{"formula": "W₃MoS₂Se₆", "sg": "P3m1", "xc": "r2SCAN+rVV10", "m_h* (harmonic average over directions) [m_0]": 0.936}
{"formula": "MgCd2SnO4", "sg": "Amm2", "case": "+1% uniaxial strain along [010]", "xc": "r2SCAN+D3(BJ)", "m_h* (harmonic average over directions) [m_0]": 0.721, "E(ε) − E(0) [meV atom⁻¹]": 0.239, "uniaxial normal stress (compression negative) [GPa]": 0.642}
{"formula": "cadmoindite (CdIn₂S₄)", "xc": "PBE", "m_h* (harmonic average over directions) [m_0]": 0.925, "measured": "hole mass = 0.3 m_e"}
{"formula": "HfO2", "sg": "P42/nmc", "xc": "revPBE", "remark": "doubtful", "m_h* (harmonic average over directions) [m_0]": 1.267}
{"formula": "AlSc₃O₆", "sg": "R3", "case": "+1.5% uniaxial strain along [0001]", "xc": "AM05", "remark": "doubtful", "m_h* (harmonic average over directions) [m_0]": 2.362}
{"formula": "HfTi₃O₈", "sg": "C222", "case": "+2.4% uniaxial strain along [010], other dimensions held", "xc": "GFN1-xTB (tight binding)", "remark": "doubtful", "m_h* (harmonic average over directions) [m_0]": 3.995}
{"formula": "Sc₃InAl₂N₆", "sg": "C2", "xc": "r2SCAN", "m_h* (harmonic average over directions) [m_0]": 0.518}
{"formula": "MgCaO₂", "sg": "R3̄m", "case": "+2% biaxial strain in the (11-20) plane", "xc": "PBE", "m_h* (harmonic average over directions) [m_0]": 0.930, "E(ε) − E(0) [meV atom⁻¹]": 7.791, "mean in-plane stress (negative in compression) [GPa]": 5.013}
{"formula": "LaYAl₂O₆", "sg": "R32", "case": "+3.6% uniaxial strain along [11-20]", "xc": "r2SCAN", "remark": "doubtful: the cells may differ in a second way, such as a distortion that only some of them made, so their differences needn't come from the stated change", "m_h* (harmonic average over directions) [m_0]": 1.108, "E(ε) − E(0) [meV atom⁻¹]": 12.35}
{"formula": "GaAl2N3", "sg": "P63mc", "xc": "PBE", "m_h* (harmonic average over directions) [m_0]": 0.774}
{"formula": "AlN", "case": "two-dimensional crystal", "xc": "PBEsol", "m_h* (harmonic average over directions) [m_0]": 1.477}
{"formula": "TiGeSi₂O₈", "sg": "P3m1", "case": "at 20 GPa", "xc": "PBEsol", "remark": "doubtful", "m_h* (harmonic average over directions) [m_0]": 1.713}
{"formula": "Hg₃S₂Se", "sg": "P3m1", "xc": "mBJ", "remark": "doubtful: the gap is so narrow that the bands may be inverted", "m_h* (harmonic average over directions) [m_0]": 0.121}
{"formula": "InS", "sg": "C2/m", "case": "-1% biaxial strain in the (001) plane", "xc": "PBE+D3(BJ)", "m_h* (harmonic average over directions) [m_0]": 0.325, "E(ε) − E(0) [meV atom⁻¹]": 1.169, "mean in-plane stress (negative in compression) [GPa]": -0.794}
{"formula": "GaAlP2", "sg": "R3m", "xc": "GLLB-SC", "m_h* (harmonic average over directions) [m_0]": 0.345}
{"formula": "Ba₂TiZrO₆", "sg": "P4/mmm", "case": "+1% uniaxial strain along [100]", "xc": "PBEsol+U", "remark": "doubtful", "m_h* (harmonic average over directions) [m_0]": 1.276}